Simulation summary

compound, symmetry, method, calculated band-gap energy [eV], experiment
LuCuS2, P2/m, r2SCAN meta-GGA, 1.40, -
KGaS2, I-42d, DFT (PBE), 2.52, -
RbScSnO4, Pm, HSE06 hybrid DFT, 4.51, -
Li3AlP2, Cmce, DD-r2SCANH, 2.62, "band gap 2.75 eV (orthorhombic, approximate value)"
Sr2FeRuO6, I4/mmm, r2SCAN meta-GGA, 0.63, -
TlBi2O4Br, P4/mmm, r2SCANh, 2.37, -
YCuZnP2, P3m1, HSE06 hybrid DFT, 0.46, -
LiLu5Ti2O12, P-1, r2SCANh, 4.58, -
CuAu-ordered Ga0.5Al0.5As, P-4m2, HSE06 hybrid DFT, 1.85, -
PbGeS3, P21/c, r2SCAN+rVV10, 2.14, band gap 2.4 eV (monoclinic)
RbTaS3, P63mc, HSEsol, 0.82, -
Hg5Cd2Se2I10, Amm2, DFT (PBE), 1.72, -
Ti4VSi2B, I4/mcm, r2SCAN meta-GGA, 0.00, -
Ir6PtB3, R3m, r2SCAN meta-GGA, 0.00, -
KFeTe2, I-4m2, HSE06 hybrid DFT, 0.93, -
Lu(OH)2Br, P21/m, HSE06 hybrid DFT, 5.37, -